First-principles data

CrAu3 in Pm-3m, No. 221 by optB86b-vdW (remark: not the ground state) => total magnetic moment per atom 0.00 Bohr magnetons per atom